DFT results

Calculations on the TS of the ligand exchange W(CH₃)F₅(g) + Al(CH₃)₃(g) → W(CH₃)₂F₄(g) + Al(CH₃)₂F(g) (singlet path, step 2 of 2) with ωB97X-V yield a W-F distance (bond that the reaction breaks) of 2.74 Å, a W-F Mayer bond order (bond that the reaction breaks) of 0.11, a Al-C distance (bond that the reaction breaks) of 2.82 Å, a Al-C Mayer bond order (bond that the reaction breaks) of 0.13, a W-C distance (bond that the reaction forms) of 2.16 Å and a W-C Mayer bond order (bond that the reaction forms) of 1.00.

Calculations on the TS of the ligand exchange W(CH₃)₃F₃(g) + Al(CH₃)₃(g) → W(CH₃)₄F₂(g) + Al(CH₃)₂F(g) (singlet path, step 2 of 2) with ωB97X-D3(BJ) yield a W-F distance (bond that the reaction breaks) of 2.39 Å, a W-F Mayer bond order (bond that the reaction breaks) of 0.18, a Al-C distance (bond that the reaction breaks) of 2.76 Å, a Al-C Mayer bond order (bond that the reaction breaks) of 0.13, a W-C distance (bond that the reaction forms) of 2.21 Å and a W-C Mayer bond order (bond that the reaction forms) of 0.93.

With ωB97X-D3(BJ), we obtain for the product complex for the gas-phase protonolysis reaction WH₃(O)F + H₂ → WH₄(O) + HF (singlet) a W-F distance (bond that the reaction breaks) of 2.31 Å, a W-F Mayer bond order (bond that the reaction breaks) of 0.22, a H-H distance (bond that the reaction breaks) of 2.06 Å, a H-H Mayer bond order (bond that the reaction breaks) of 0.00, a W-H distance (bond that the reaction forms) of 1.76 Å and a W-H Mayer bond order (bond that the reaction forms) of 0.92.

Calculations on the gas-phase protolysis WOF4 + CH3CH(CH3)OH → WO(CH3CH(CH3)O)F3 + HF with ωB97X-D3(BJ) yield a W-F distance (reacting bond in the first reactant) of 1.85 Å, a W-F Mayer bond order (reacting bond in the first reactant) of 1.02, a Hirshfeld charge on the W in the first reactant of 1.01 e, a H-O distance (reacting bond in the second reactant) of 0.96 Å and a H-O Mayer bond order (reacting bond in the second reactant) of 0.98.